DFT results

Within HSE06 + spin-orbit coupling, the junction between AlxGa1−xN (x = 0.625) and gallium nitride on GaN(0001) (remark: this method failed a lab check: barrier for holes) is found to have a valence band offset Ev(first layer) − Ev(second layer) of -0.362 eV.

barium trisulfide (001) with a strontium chloride (110) overlayer was studied in r2SCAN+rVV10 with HSE06 band edges, where its valence band offset Ev(film) − Ev(substrate) equals -0.995 eV and its conduction band offset Ec(film) − Ec(substrate) equals 3.20 eV.